Q: What does DFT-PBE give for a (110) slab of Sc2InAl2N5 (No. 12) (t_film = 11.7 Å)?
A: The surface energy is 1.9 J m⁻².

Task: estimate the DFT-PBEsol result for a (110) slab of DyNiSb (No. 216) (t_film = 4.4 Å).
Answer: surface energy 1.2 J m⁻²

Task: estimate the r2SCAN+rVV10 result for a (100) slab of t-ZrO2 (t_film = 9.1 Å) (remark: doubtful: it includes the strain energy of another functional's geometry).
Answer: surface energy 1.8 J m⁻²
As measured, ZrO2 (tetragonal, P42/nmc) has a mean surface energy of 0.9 J/m² (powder, nanostructure, surface enthalpy, nanocrystalline, area from XRD crystallite size, oxide melt solution calorimetry).

Q: What does PET-OMat-S (machine-learned potential) give for a (11-20) slab of K2Sn2CTe (No. 156) (t_film = 5.7 Å)?
A: The surface energy is 0.0 J m⁻².

Task: estimate the DFT-PBE result for a (100) slab of matlockite-type BaFCl (t_film = 11.1 Å).
Answer: surface energy 0.4 J m⁻²

Task: estimate the DFT-PBE result for a (101) slab of LaRu2P2 (No. 139) (t_film = 3.8 Å) (remark: doubtful: it includes the strain energy of another functional's geometry).
Answer: surface energy 1.5 J m⁻²

Q: What does DFT (LDA) give for a (11-20) slab of CuPt-ordered InGaSb2 (t_film = 6.7 Å) (remark: doubtful: it includes the strain energy of another functional's geometry)?
A: The surface energy is 0.6 J m⁻².

Q: What does Stillinger-Weber (force field) give for a (110) slab of zinc-blende ZnS (No. 216) (t_film = 15.4 Å)?
A: The surface energy is 1.2 J m⁻².

Task: estimate the DFT-r2SCAN result for a (10-10) slab of hcp Pb (t_film = 14.9 Å).
Answer: surface energy 0.3 J m⁻²
As measured, Pb (Fm-3m) has a mean surface energy of 0.62 J/m² (high temperature, printed temperature unit doubtful).

Q: What does DFT-PBEsol give for a (10-10) slab of LiC6 (No. 191) (t_film = 3.7 Å) (remark: doubtful: it includes the strain energy of another functional's geometry)?
A: The surface energy is 3.7 J m⁻².

Task: estimate the DFT-PBEsol result for the (11-20) surface of HgZnS2 (P3m1) (7.9 Å film).
Answer: surface energy 0.2 J m⁻²

Q: What does DFT (LDA) give for a (11-20) slab of NaNCO (No. 160) (t_film = 6.9 Å)?
A: The surface energy is 0.3 J m⁻².

Q: What does DFT-PBE give for a (11-20) slab of Al2NP (No. 156) (t_film = 6.9 Å) (remark: doubtful: it includes the strain energy of another functional's geometry)?
A: The surface energy is 0.3 J m⁻².

Task: estimate the non-SCC DFTB (tight binding) result for the (0001) surface of alpha-quartz SiO2 (P3221) (5.5 Å film).
Answer: surface energy 1.6 J m⁻²
In the lab, SiO2 (quartz, P3121) shows a mean surface energy of 0.78 J/m² (powder).

Task: estimate the DFT-r2SCAN result for a (10-11) slab of hexagonal close-packed Y (t_film = 5.4 Å) (remark: doubtful: it includes the strain energy of another functional's geometry).
Answer: surface energy 1.0 J m⁻²

Task: estimate the SevenNet-l3i5 (machine-learned potential) result for the (100) surface of WMo (Cmmm) (9.4 Å film).
Answer: surface energy 4.4 J m⁻²

Task: estimate the DFT-PBE result for a (110) slab of β-brass (CuZn) (No. 221) (t_film = 10.5 Å).
Answer: surface energy 1.1 J m⁻²

Q: What does DFT-PBE give for the (11-20) surface of HfTiN2 (P-6m2) (7.6 Å film)?
A: The surface energy is 2.5 J m⁻².

Task: estimate the WC result for a (110) slab of rock-salt CsCl (No. 225) (t_film = 12.5 Å).
Answer: surface energy 0.2 J m⁻²

Q: What does PBE+D3 give for the (11-20) surface of NaGeN (P63mc) (7.8 Å film) (remark: doubtful: it includes the strain energy of another functional's geometry)?
A: The surface energy is 1.0 J m⁻².

Q: What does DFT (LDA) give for a (010) slab of TiSnO4 (No. 65) (t_film = 10.0 Å)?
A: The surface energy is 1.1 J m⁻².

Task: estimate the revPBE result for the (11-20) surface of GaAl3N3P (P3m1) (8.3 Å film) (remark: doubtful: it includes the strain energy of another functional's geometry).
Answer: surface energy 0.8 J m⁻²

Q: What does PET-OMAD-S (machine-learned potential) give for the (110) surface of NbTaMo2 (Fm-3m) (9.0 Å film)?
A: The surface energy is 2.8 J m⁻².

Q: What does rigid-ion Morse (force field) give for a (100) slab of MgGeO3 (No. 12) (t_film = 18.5 Å)?
A: The surface energy is 0.7 J m⁻².

Q: What does optB86b-vdW give for a (11-20) slab of Pb5S4Te (No. 166) (t_film = 4.3 Å) (remark: doubtful: it includes the strain energy of another functional's geometry)?
A: The surface energy is 0.4 J m⁻².

Q: What does DFT-PBEsol give for a (001) slab of Sc2InN3 (No. 71) (t_film = 9.6 Å)?
A: The surface energy is 2.7 J m⁻².

Task: estimate the SevenNet-l3i5 (machine-learned potential) result for a (110) slab of LaO (No. 225) (t_film = 5.4 Å).
Answer: surface energy 0.9 J m⁻²

Task: estimate the PET-MAD-S 1.6 (machine-learned potential) result for a (10-10) slab of 2H-AlP (t_film = 10.0 Å).
Answer: surface energy 0.9 J m⁻²

Q: What does PET-MAD-S 1.6 (machine-learned potential) give for a (11-20) slab of Ga3Al2P5 (No. 160) (t_film = 5.8 Å)?
A: The surface energy is 1.0 J m⁻².

Task: estimate the DFT-PBE result for a (010) slab of HfZrO4 (No. 7) (t_film = 5.2 Å) (remark: doubtful: it includes the strain energy of another functional's geometry).
Answer: surface energy 1.1 J m⁻²

Task: estimate the DFT-PBEsol result for a (010) slab of Al6P2As3Sb (No. 8) (t_film = 12.1 Å) (remark: doubtful: it includes the strain energy of another functional's geometry).
Answer: surface energy 0.7 J m⁻²

Task: estimate the DFT-PBE result for a (10-11) slab of BaCd2P2 (No. 164) (t_film = 3.4 Å).
Answer: surface energy 0.4 J m⁻²